DFT results

Ca2ZnSi [Amm2] | r2SCAN | volume 25 Å³/atom
hexagonal LuInO3 [P6_3cm, #185] | HSE06 | formation energy -2.6 eV/atom
cubic Ti3CBi [Pm-3m, #221] | Meep, on r2SCAN+rVV10 | wire-grid extinction ratio at 193 nm 16.8 dB | wire-grid transmittance at 193 nm 31 %
PmAl3 [P63/mmc] | r2SCAN | bulk modulus 71 GPa
monoclinic La2SiO5 | r2SCAN (remark: without LO-TO splitting) | highest zone-center phonon frequency 995 cm-1
γ-S3O9 (130) | r2SCAN+rVV10 | surface energy 0.1 J/m2
ZrSi2-type LuGe2 | PBEsol | net magnetic moment 0.0 μB/atom
tetragonal Cd11In (312) [I4_1/amd, #141] | r2SCAN | surface energy 0.5 J/m2